We ran ωB97X-D3(BJ) on the vapor-phase conversion of Nb(CH3O)5 and AlCl3 into Nb(CH3O)4Cl and Al(CH3O)Cl2 by exchange of ligands and found that its Nb–O interatomic distance for the bond that reacts in the first reactant is 1.90 Å, its Mayer bond order of the reacting Nb-O bond in the first reactant is 0.96, its Hirshfeld partial charge on the Nb atom of the first reactant is 1.00 e, its d(Al–Cl) of the reacting bond in the second reactant is 2.07 Å, its Mayer bond index for the Al-Cl bond that reacts in the second reactant is 1.27 and its Hirshfeld charge of the aluminum atom in the second reactant is 0.54 e. We ran r2SCAN meta-GGA on Na_i at the 30° C-core Shockley partial in SiC in F-43m (Burgers vector 1/6⟨112⟩, line along ⟨110⟩, glide plane (111), core structure: glide set, with its core atoms paired along the line, one defect per 12.3 Å of line) (remark: this method missed its lab check in Si) and found that its defect–dislocation binding energy at EF = EV + 0.49 eV, positive for attraction is 4.49 eV and its defect–dislocation binding energy at EF = EV + 1.72 eV, positive for attraction is 4.51 eV. We ran r²SCAN ΔSCF on r²SCAN+rVV10 geometries on a surface Co atom (bonded to 9 Co, and to 2 N of the adsorbate; level with the adsorbate-free surface's top heavy atom) beside intact adsorbed N2O on pristine Co(0001) (surface coverage 1.19 nm⁻²) (remark: at best metastable, as a reacted form is lower; about the mean of a spin-split line) and found that its EB(Co 2p3/2) − EB(substrate Co 2p3/2) is -0.15 eV, its Co 2p3/2 core-level shift excluding final-state screening, relative to the same line of the substrate is -0.14 eV and its core-hole screening contribution to the Co 2p3/2 BE shift relative to the substrate signal is -0.01 eV. When carbon on the oxygen site near the interface of a-Al2O3 on a-InGaZn4O7 (6.6 Å into the a-InGaZn4O7 from interface 1) is calculated with TASK (remark: one site in one model; one charge is only metastable; the glass itself may hold the carrier; includes a wider rearrangement of the stack; an unsure charge correction; the same calculation in HSE06 missed its lab check), the Et − Ev (+4/+3), a-InGaZn4O7 is 2.46 eV.